Formula  Symmetry  Case  Method  Remark  Result
amorphous InGaZnO4 with a low mass density of 5.53 g cm⁻³  -  O atom (bonded to 1 In, 1 Ga and 1 Zn at 1.81 to 2.10 Å) (the lower in coupling of 2 such), defect-free, quenched sample 1  r2SCAN with semicore states  such values missed their lab check; a learned potential made the glass  ¹⁷O NMR quadrupolar coupling parameter C_Q 4.37 MHz
zinc oxide (ZnO)  -  defect pair of Li replacing Zn and F replacing O, in its lowest form at each charge  DD-r2SCAN  not checked against measurements  V_rel (q = 0) 0.1 Å^3; biaxial strain coefficient of the formation energy, (001) plane, tensile strain positive, charge state q = 0 -11 meV/%; dE_f/dε for uniaxial stress ∥ [100] (ε > 0 in tension, q = 0, min. over orientations) -5 meV/%; strain derivative of the defect formation energy for uniaxial stress along [100] (tensile strain positive), charge state 0, maximum over defect orientations 2 meV/%
the aqueous cleavage of the Si-N bond of Si(NH2)3-NHSiH3 (a cluster model of silicon nitride) by H2SO4  -  3 further explicit waters, etchant at 1 mol/L, its parts already together, associative path  LC-ωPBE-D3(BJ)/SMD//B3LYP-D4  this method missed its lab check  ΔG_RC relative to isolated reactants (T = 25 °C) -45.6 kJ mol⁻¹; Gibbs free energy of the first transition state (Si-O bond formation) relative to the separated reactants at 25 °C -41.5 kJ mol⁻¹; Gibbs free energy of the first intermediate (adduct) relative to the separated reactants at 25 °C -60.3 kJ mol⁻¹; relative free energy at 25 °C of the adduct formed as the second intermediate, with the sum of the isolated reactants set to zero -104.0 kJ mol⁻¹; free energy of the third activated complex (H transfer) relative to the sum of the individual reactant free energies at 25 °C -104.6 kJ mol⁻¹; G(INT3, adduct) − G(separated reactants) at 25 °C -111.6 kJ mol⁻¹
the gas-phase dissociation SiHFCl2⁻ → SiFCl2⁻ + H  -  -  ωB97M-V//ωB97X-D3(BJ)  not checked against measurements  energy change on dissociation at 0 K 1.36 eV
silicon dangling bond with two N neighbors and one O neighbor, near the interface between Si(001) and Si4O5N2  -  1.9 Å into the amorphous Si4O5N2 from interface 1, total charge 0, reaction: Si• + H2O → Si-OH + H  RPBE  one path at one site in one model; an end point may not be fully relaxed; more than one step, with one saddle converged; not checked against measurements  barrier height for the reverse reaction 0.50 eV
Ti2CN  I41/amd  H migration by the interstitial mechanism, no tunneling, in the slowest direction, within the (001) plane  r2SCAN + harmonic transition-state theory  not checked against measurements; most of the impurity would be trapped at vacancies, so a measured diffusivity would be lower  log10 of the diffusion coefficient in m²/s at 100 °C -13.0; log10 of the diffusion coefficient in m²/s at 400 °C -10.2; log10 of the diffusion coefficient in m²/s at 800 °C -8.9; activation energy for diffusion from the Arrhenius slope at 400 °C 0.46 eV; log₁₀[D₀/(m² s⁻¹)] at 400 °C -6.7
two-atom system of uncharged Be and Ca in free space  -  lowest electronic state found, relative to the separate atoms  scalar-relativistic Hartree-Fock  not checked against measurements  V(r = 1.3 Å) 11.07 eV; V(r = 1.4 Å) 8.524 eV; V(r = 1.5 Å) 6.752 eV; V(r = 1.6 Å) 5.442 eV; V(r = 1.8 Å) 3.614 eV; V(r = 2 Å) 2.481 eV
cleavage of adsorbed SiHI into adsorbed SiH and one I adatom on the Si-terminated (021) face of TiSi2 in the C49 structure (lattice constants ordered a < c < b)  -  -  harmonic transition-state theory on rev-vdW-DF2  this method missed its lab check on barriers  log10 k_f(200 °C) in s⁻¹ 11.6; log10 k_f(300 °C) in s⁻¹ 11.8; log10 k_f(400 °C) in s⁻¹ 12.0; log10 of the reverse rate constant in s⁻¹ at 300 °C, per site at unit coverages 4.8
a-InGaZnO (In:Ga:Zn = 5:1:3)  -  O atom (bonded to 1 In, 1 Ga and 1 Zn at 1.77 to 2.09 Å), defect-free, quenched sample 2  r2SCAN with semicore states  such values missed their lab check; a learned potential made the glass  ¹⁷O NMR quadrupolar coupling parameter C_Q 4.65 MHz
gas-phase dissociation LaMe⁺ → La + CH3⁺  -  -  ωB97M-V//ωB97X-D3(BJ)  not checked against measurements; an atom's spin-orbit lowering may be too small  energy change on dissociation at 0 K 7.05 eV
dissociation of adsorbed N2H4 into 2 adsorbed NH2 on Ir(111)  -  -  r2SCAN+rVV10//rev-vdW-DF2  the same calculation in rev-vdW-DF2 missed its lab check  activation energy from the adsorbed reactant 0.32 eV; TS energy vs. gas-phase reactant -1.67 eV
α-quartz SiO2  P3221  vacancy of O next to a vacancy of Si, net spin 0 μB at charge 0 and 1 μB at charge -1, in a metastable form at charge -1  r2SCAN meta-GGA  a lower electronic state was found; such energies were too low in their lab check  vertical optical ionization energy, electron to the conduction band, initial charge state -1 6.36 eV; vertical emission energy for radiative hole capture at charge state -1 0.25 eV
clean Ru(0001)  -  reaction [C4H7O]* + HfCp(NMe2)3 → NMe2* + [C4H7O]Hf(C5H5)(NMe2)2* (HfCp(NMe2)3 = (cyclopentadienyl)tris(dimethylamido)hafnium) at a full inhibitor layer of butanal (bound by butanal → C4H7O* + ½ H2; 3.8 per nm²), less one molecule per cell,, 1.57 nm² cell  r2SCAN+rVV10  not checked against measurements; from a constrained structure, not a true saddle  transition-state energy relative to the separated reactants -0.13 eV; surface reaction barrier starting from the adsorbed state 0.83 eV
Si0.5Ge0.5(100)-(2×1) slab whose dimer atoms each carry one H  -  Zn atom (in C2H5Zn; bonded to C, and to Ge of the surface) of reacted ZnEt2 (split into C2H5Zn (on Ge) and C2H5 (on Si)), coverage 0.82 per nm²  HSE06 ΔSCF on r2SCAN+rVV10 geometries  its lab check passed, but had no case like this; one random arrangement of the alloy; its calibration, in a metal, may not carry over; other products may be lower  E_B(Zn 2p3/2) (adsorbate-free surface E_vac = 0, calibrated to one experimental line) 1027.24 eV
gaseous AlMe2(NH3)  -  name: amminedimethylaluminium  ωB97X-D3(BJ)  -  E_ZPE 2.972 eV
pentatitanium trisilicide (Ti5Si3)  P63/mcm, no. 193  vacancy-mediated Si self-diffusion jump, 3.02 Å jump with fractional vector -0.22, 0, 0.5  r2SCAN meta-GGA  not checked against measurements; not relaxed in its magnetic state  migration barrier 2.31 eV
AlN(0001), with NH2 on three in four of the top Al atoms and NH3 on the rest  -  reaction N-H* + MoOCl4 → N-MoCl4(OH)*, 1.00 nm² cell, gas at 10 Pa  transition-state theory on HSE06-D3(BJ)//r2SCAN+rVV10  r2SCAN+rVV10 missed its lab check on sticking probabilities; an electron probably moves on adsorption; its electronic state is in doubt; other bonds change too; the adsorbed molecule is an ion; the polar slab has an unscreened field; with estimated vibrations  log10 of the surface reaction rate constant relative to the adsorbed state, k in s⁻¹, T = 250 °C 4.5
clean (110)-oriented InP surface  -  reaction Be (adatom) + In (top layer) → Be (top layer) + In (adatom) (incorporation of an adatom), 1.47 nm² cell  r2SCAN+rVV10  not checked against measurements  incorporation energy (negative if favourable) -1.77 eV
SF4 adsorption on Si(100)-2×1 with a single Cl on each atom of every dimer  -  coverage 0.85 per nm², intact  r2SCAN+rVV10  at best metastable, as a reacted form is lower in r2SCAN+rVV10  total Bader charge summed over the adsorbate atoms, net of nuclear charge -0.02 e; E_vac(after adsorption) − E_vac(before adsorption) 0.21 eV
NiW2P3  C2/m, no. 12  r2SCAN structure, axes b < c < a  HSE06 + Boltzmann transport with a constant mean free path  not checked against measurements  orbital contribution to the transverse MR ratio (3-axis avg., B·λ = 100 T·nm) 2.4 %; orbital contribution to the transverse MR ratio (3-axis avg., B·λ = 1000 T·nm) 71 %; three-axis-averaged longitudinal orbital magnetoresistance at Bλ = 100 T·nm 1.5 %; three-axis-averaged longitudinal orbital magnetoresistance at Bλ = 1000 T·nm 35 %
the gas-phase dissociative ionization e⁻ + In(O2CH)3 → In(O2CH)2⁺ + O2CH + 2 e⁻  -  -  PBE0-D3(BJ)//ωB97X-D3(BJ)  not checked against measurements  0 K thermochemical threshold energy 11.41 eV
wurtzite GaN  P63mc  S on N's site next to interstitial N, charge 0, Cs symmetry, local vibrational mode: the 3rd highest of 4, an asymmetric Ga-S-Ga stretch, in a phonon gap  r2SCAN meta-GGA  -  kinetic energy distribution (KED) fraction for the S atom in the defect 0.60; fraction of the mode's kinetic energy on a Ga atom 2.15 Å from the defect's S atom 0.08; fraction of the mode's kinetic energy on a Ga atom 2.16 Å from the defect's S atom 0.07; vibration angle of the defect's S atom with respect to the c-axis 44 degrees
CH3O_ads → CH3_ads + O_ads on silicon-terminated TaSi2(10-12)  -  -  harmonic transition-state theory on r2SCAN+rVV10//rev-vdW-DF2  the same calculation in rev-vdW-DF2 missed its lab check on barriers; a structure isn't fully relaxed; the surface itself rearranges  log10 k_f(200 °C) in s⁻¹ 0.0; log10 k_f(300 °C) in s⁻¹ 2.4; log10 k_f(400 °C) in s⁻¹ 4.1
Pd2B  Pnnm, no. 58  -  r2SCAN with spin–orbit coupling  not checked against measurements  total EPC strength λ 0.328; a-axis transport EPC constant 0.337; b-axis transport EPC constant 0.355; λ_tr along the c axis 0.373; logarithmically averaged phonon energy ħω_log 13.9 meV
baddeleyite-type hafnia  -  interstitial C, charge +2  r2SCAN meta-GGA  such values missed their lab check  O 1s E_B(defective) − E_B(pristine) in the initial-state picture for an atom 2.9 Å from the defect centre 0.31 eV; O 1s E_B(defective) − E_B(pristine) in the initial-state picture for an atom 3.1 Å from the defect centre 0.51 eV; initial-state O 1s core-level binding-energy shift relative to the perfect crystal (single atom 3.2 Å from the defect center, lower value of the 2 inequivalent sites at that distance) 0.53 eV; initial-state ΔE_B(O 1s) w.r.t. perfect crystal (one atom at r = 3.2 Å from defect center, higher-valued of 2 site types at this r) 0.67 eV; O 1s E_B(defective) − E_B(pristine) in the initial-state picture for an atom 3.4 Å from the defect centre 0.74 eV; O 1s E_B(defective) − E_B(pristine) in the initial-state picture for an atom 4.1 Å from the defect centre 0.72 eV
reaction of MoO2I2 with Si2H6 to form MoO2(SiH3)I and SiH3I in the gas phase  -  -  ωB97X-D3(BJ)  a species has a lower, rearranged form  Δ_rS(298 K, 1 bar) 16.4 J/(mol K); zero-point energy difference (products minus reactants) 0.4 kJ mol⁻¹
the gas-phase reaction GaCl2(NEt2) → GaCl2(NHEt) + C2H4  -  -  CCSD(T)//PBE0-D3(BJ)  not checked against measurements  ΔH‡ (298 K), one step 302.5 kJ mol⁻¹
bare monoclinic ZrO2(-111)  -  Hf atom (bonded to 4 N, and to 2 O of the surface) of intact adsorbed Hf(NMe2)4, coverage 0.75 per nm²  HSE06 ΔSCF on r2SCAN+rVV10 geometries  its lab check passed, but had no case like this; its calibration, in a metal, may not carry over; less sure for a transition metal in a compound  E_B(Hf 4f7/2) (adsorbate-free surface E_vac = 0, calibrated to one experimental line) 20.40 eV
rhenium at the Σ9 (221)[1-10] symmetric tilt grain boundary in bcc molybdenum  -  one solute atom per 0.89 nm²  r2SCAN meta-GGA  this method missed its lab check  segregation energy at the most stable site, relative to a substitutional site in bulk Mo (negative = favorable segregation) -0.51 eV
SiH4 on Co/Si-terminated CoSi(100) with 8.5 preadsorbed Cl atoms/nm²  -  1.17 nm² cell  RPBE//rev-vdW-DF2  a rough estimate, and no saddle  energy cost of forcing the molecule through the layer, with respect to the gas 1.33 eV
amorphous In-Ga oxide (In:Ga = 1:5)  -  O atom (bonded to 3 Ga; 2.66 Å from the defect) at interstitial H (charge -1; as H on metal; nearest metals Ga at 1.5 Å, Ga at 2.5 Å, In at 2.5 Å, Ga at 3.0 Å and Ga at 3.2 Å)  HSE06 on r2SCAN geometries  such values missed their lab check; a learned potential made the glass; usually not the lowest form at this charge; includes a lasting rearrangement of the glass  ¹⁷O NMR quadrupolar coupling parameter C_Q 4.61 MHz
AlH2(acac) adsorbed on Rh(111)  -  acac: acetylacetonate  rev-vdW-DF2  some starts fell apart, so it may be short-lived  d(Al–C) in the adsorbate 2.37 angstrom; d(Al–O) in the adsorbate 1.73 angstrom; largest Al-H bond length inside the adsorbate 1.91 angstrom